Simulation summary

According to r²SCAN + spin-orbit coupling + Boltzmann transport with a constant relaxation time, GaNiY in Pnma (crystal structure from r2SCAN, cell edges b, a, c in order of increasing length) (remark: the same calculation in r2SCAN missed its lab check on Hall coefficients for a constant mean free path; a component's sign depends on the scattering that is assumed) has an initial slope dρ_H/dB of the ordinary Hall resistivity for B ∥ a at 295 K (negative if electron-like) of -1.03 ×10⁻¹⁰ m³/C, a low-field Hall coefficient R0 for H ∥ b at T = 295 K of -5.94 ×10⁻¹⁰ m³/C, an ordinary weak-field Hall coefficient at 295 K with the field along the c axis (negative for electron-like carriers) of 0.639 ×10⁻¹⁰ m³/C and a low-field ordinary Hall constant at 295 K, averaged over field directions (positive if hole-like) of -2.11 ×10⁻¹⁰ m³/C.